| Crystal | Space group | Theory | Result |
|---|---|---|---|
| monoclinic Na3YPa2Te6 | C2/m | r²SCAN+rVV10 | DOS(EF) (with SOC) 0.54 per eV per atom |
| orthorhombic Lu6Ni2Ga | Immm | DFT (r2SCAN) | 5d-projected local density of states at the Fermi level per eV per lutetium atom 0.71; 4f-projected local density of states at the Fermi level per eV per lutetium atom 0.002; 3d-projected local density of states at the Fermi level per eV per nickel atom 0.36; 4s-projected local density of states at the Fermi level per eV per gallium atom 0.022; 4p-projected local density of states at the Fermi level per eV per gallium atom 0.24 |